Crystal, Symmetry, Case, Method, Remark, Result
α-cristobalite SiO2(101) with 4.9 single silanols per nm², -, "band of the rock of CH3 bonded to Si (mixed with the antisymmetric Si-C stretch of CH3 bonded to Si; the 3rd highest in wavenumber of 3 such; 2 modes per cell) at the reacting site before the step O-SiMe3* + SiCl4 → O-SiCl3* + SiMe3Cl (earlier: SiMe3(NMe2) binds at O-H and loses NMe2 as HNMe2), 1.6 nm² cell", PBEsol, "not checked against measurements; less sure, as it couples to atoms that were held; rough, from few k-points", "IIR per cell (in-plane, x + y) 33 km/mol"
CaMgSi2O6 with an amorphous structure, -, "reaction Si-O + HF → Si-F + H-O of one molecule with one Si-O bond, one low-TS site: 1.62 Å Si–O bond, target Si with 4 O nearest neighbours, departing O with 1 Si and 2 Mg nearest neighbours at angles of 110° and 120° to the bond, after reaction (product)", r2SCAN+rVV10, a learned potential made the glass; other bonds change too; the attacked bond doesn't fully break, q_Bader(attacked Si) 3.25 e; Bader charge q(O) of the leaving atom -1.51 e; Bader effective charge of the F atom originating from the molecule -0.86 e; Bader charge on the transferred H atom 0.68 e
polar Pca2₁ orthorhombic ZrO2, -, "in-plane lattice fixed to the polar phase's (011) plane at -2% biaxial strain, most stable orientation of this phase", LDA, not checked against measurements, calculated electronic band gap 3.95 eV
amorphous indium gallium oxide with an atomic In:Ga ratio of 1:1, -, "Ga atom (bonded to 4 O; 3.06 Å from the defect) at interstitial H (charge -1; as a hydroxyl; nearest metals Ga at 2.3 Å, Ga at 2.6 Å, In at 2.6 Å, In at 2.9 Å and Ga at 3.1 Å)", HSE06 on r2SCAN geometries, "such values missed their lab check; a learned potential made the glass; metals trap two of the electrons, and in HSE06 such forms are almost never as stable as charge +1; includes a lasting rearrangement of the glass", ⁷¹Ga quadrupole coupling constant (C_Q) 18.8 MHz
"aniline adsorbed on fluorinated α-Al2O3(1-102), with 8.2 terminal F and 8.2 bridging F per nm²", -, "molecular adsorption, coverage 0.82 nm⁻²", RPBE-D3//r2SCAN+rVV10, "not checked against measurements; the surface is metastable, as it has a lower form; a bond of the surface opens", binding energy to the surface (negative if bound) -2.10 eV
"MoF6 + CH3CH2OH → Mo(CH3CH2O)F5 + HF TS (protolysis, gas phase)", -, singlet pathway, ωB97X-D3(BJ), -, length of the breaking Mo–F bond 2.23 angstrom; order of the breaking molybdenum-fluorine bond from Mayer analysis 0.48; length of the breaking H–O bond 1.27 angstrom; order of the breaking hydrogen-oxygen bond from Mayer analysis 0.36; r(Mo–O) for the bond being formed 2.01 angstrom; Mayer bond order (MBO) of the Mo–O bond being formed 0.77
polar orthorhombic Hf0.5Zr0.5O2 (space group 29) with cation-site Sr at 3.12% and compensating O vacancies on 1.56% of the O sublattice, -, "(111)-oriented film at +1% biaxial strain, single Zr16Hf15SrO63 special quasirandom structure, lowest unconstrained polarization-switching path found for 32 formula units", LDA, not checked against measurements, switching barrier Eb 30.5 meV per formula unit
rock-salt MgO with 1 Al and 1 Li on Mg sites in a 16-formula-unit supercell, -, "energetically most favorable arrangement found, stress-free cell (I4/mmm)", r2SCAN+rVV10, not checked against measurements, calculated electronic band gap 5.90 eV
cubic magnesium oxide, "Fm-3m, cubic", "substitutional germanium on the magnesium site, charge +1, spin 1/2, about Oh symmetry, nucleus: Ge with 6 O at 2.07 to 2.11 Å, part of the defect and with the most spin", HSE06, this charge is never the stable one, e²qQ/h of ⁷³Ge 0.00 MHz; Voronoi spin population of the atom 0.356 electrons; s-projected spin magnetization within the atom's PAW sphere 0.402 electrons; PAW-sphere p spin population of the atom -0.005 electrons; d-orbital spin population in the atom's PAW sphere -0.003 electrons
cubic yttrium oxide, "Ia-3, cubic", "complex formed by substitutional calcium on the yttrium site and substitutional germanium on the yttrium site, charge +2, spin 1, on the Y site with 6 O at a mean 2.28 Å and the Y site with 6 O at a mean 2.28 Å, about C1 symmetry, nucleus: Ge with 4 O at 1.78 to 1.80 Å, part of the defect, 2.91 Å from the atom with the most spin", HSE06, the isotropic part lacks core polarization, ⁷³Ge principal hyperfine coupling constant of smallest magnitude 0.94 MHz; intermediate-magnitude principal value of the ⁷³Ge hyperfine tensor 1.01 MHz; largest-magnitude principal value of the ⁷³Ge hyperfine tensor 1.02 MHz
dissociation of adsorbed MoBr into adsorbed Mo and Br on Si-terminated hexagonal MoSi2(10-11), -, -, r2SCAN+rVV10//rev-vdW-DF2, "the same calculation in rev-vdW-DF2 missed its lab check; no saddle, and the path may rise further; the top lies below the separated reactants or products", "maximum energy along the proposed reaction path, relative to the adsorbed reactant 0.87 eV"
P on Si's site with added H near the interface of nitrided SiO2 on 4H-SiC(11-20), -, d = 2.2 Å into 4H-SiC from interface 1, HSE06, one site in one model; its depth differs with its charge, net magnetic moment (spin only) in charge state 0 0.00 μ_B
hydrolytic cleavage of the silicon–oxygen bond of the SiO2 model compound Si(OSiH3)2F-OSiH3 by H3O⁺ in aqueous acid, -, "associative attack at 1 molar etchant, with 3 more water molecules included explicitly", PBE0-D3(BJ)/SMD//B3LYP-D4, "this method missed its lab check; in ωB97M-V/SMD it lies below a neighboring minimum, so is no barrier from that side; probably too high, as the hydronium must stay beside the bond", "G_rel of the 3rd TS (Si-O bond-breaking step, T = 25 °C, zero at isolated reactants) 80.9 kJ/mol"
the reaction HCHO* → HCO* + H* on Mo(110) precovered with 1.8 CH2CHCHCH2 per nm², -, 1.12 nm² cell, RPBE//rev-vdW-DF2, the layer has a lower arrangement that the search missed; any barrier to entering the layer is left out, "apparent activation barrier, referenced to the gas-phase reactant -1.15 eV"
oxygen vacancy (V_O) in amorphous gallium zinc oxide with Ga:Zn = 1:1, -, "sample #4, 162 atoms", HSE06 (relaxed in HSE06), a learned potential made the glass; not checked against measurements; the RPA puts such levels lower in energy; corrected for the glass's own relaxation, "CTL (+2/0) depth from the CBM, most stable site at each charge 0.15 eV"
amorphous In-Ga-Zn oxide (In:Ga:Zn = 1:3:6), -, "Ga atom (bonded to 4 O at 1.81 to 1.91 Å), defect-free, quenched sample 5", LAK on r2SCAN geometries, "such values missed their lab check; a learned potential made the glass; the sign means little, as η is near 1", ⁷¹Ga quadrupole coupling constant (C_Q) 17.7 MHz
W deposition on an W(110) substrate by thermal ALD with sequential exposures to WBr5 and then CH3OH, -, "doses: 10 Pa for 2 s then 100 Pa for 10 s, with 5 s purges", a mean-field microkinetic model on r2SCAN+rVV10//rev-vdW-DF2 (worse than guessing on published processes), "this model missed its lab check; saturation is unsure, as dense layers rebuild the surface; no growth of W, with solid C favoured; that may be false, as this functional puts deposition too far uphill", net per-cycle W growth at 400 °C 0.00 atoms/nm²
amorphous phase of In-Ga-Zn-O with 3:2:1 cation stoichiometry, -, "O atom (bonded to 2 In and 1 Ga at 1.80 to 2.09 Å), melt-quench model no. 8, without defects", LAK on r2SCAN geometries, such values missed their lab check; a learned potential made the glass, ¹⁷O C_Q 3.85 MHz
HfSiO4 with an amorphous structure, -, "reaction Hf-O + CH3OH → Hf-OCH3 + H-O of one molecule with one Hf-O bond, at one 1.98 Å bond picked for a low transition state, with the attacked Hf bonded to 6 O, and the leaving O to 1 Si and 1 Hf at an angle of 142° to the bond, with the molecule beside it, before it reacts", r2SCAN+rVV10, a learned potential made the glass; other bonds change too, distance of the departing oxygen atom from the attacked hafnium atom 2.03 angstrom; interatomic distance from the attacked Hf center to the O of the reacting molecule 2.30 angstrom; O(molecule)–H(transferred) distance 0.99 angstrom; leaving O–transferred H separation 2.28 angstrom
"TiN(111), with a full layer of NH in the places of the next N", -, "reaction N-H* + Sn(NMe2)4 → N-Sn(NMe2)3* + HNMe2 (first ligand exchange), 0.93 nm² cell", r2SCAN+rVV10, not checked against measurements, "reaction energy with both reactants and products at infinite separation -1.06 eV; reaction energy from separated reactants to adsorbed products, before desorption -1.51 eV; energy required to desorb the gaseous product 0.45 eV"
"layered hexagonal phase of GaN containing magnesium at 8.33% and tin at 8.33% of the cation sites, constrained to stay flat", -, "cell and ions relaxed to zero stress, single Ga40Mg4Sn4N48 SQS cell", LDA, the same calculation in HSE06 missed its lab check, calculated electronic band gap (counting any defect levels) 1.14 eV
the product complex of the gas-phase abstraction Ir(Me-amd)(CO)2 + O → Ir(CH3NC(CH3)NCH2)(CO)2 + OH, -, "triplet; Me-amd: N,N'-dimethylacetamidinate", PW6B95-D3(BJ)//ωB97X-D3(BJ), not checked against measurements, H − H(separated reactants) at 298 K -179.7 kJ/mol
third intermediate in the aqueous cleavage of the Si-N bond of Si(NH2)F2-NHSiH3 (a cluster model of silicon nitride) by HF with HCl, -, "3 further explicit waters, etchant at 1 mol/L, its parts already together, associative path; at this point: adduct", ωB97M-V/SMD//B3LYP-D4, -, Si(central)–N(leaving) Wiberg index 0.48; IAO charge on the central Si atom 1.93 e; IAO atomic charge on the departing N atom -0.93 e; Wiberg bond index (WBI) for the new Si-O bond 0.45
zinc-blende GeSi, F-43m, "W on Ge's site, ordered model, neutral, 2 unpaired electrons", r2SCAN + T-matrix, "not checked against measurements; leaves out scattering by the defect's spin or reorientation; the real, disordered material conducts heat much less well", "lowest-lying phonon scattering resonance frequency, phase-shift derived, sharp or broad 2.3 THz"